First-principles data

Within DFT (PBE), Cd2Hg2SeTe3 (space group R3m) (-0.75% biaxial strain in the (0001) plane) is found to have a mean atomic volume of 34.6 Å³/atom.